Calculated properties

cubic perovskite TaSrO3 (space group Pm-3m, No. 221), (221) slab; r2SCAN; surface energy γ 1.26 J m-2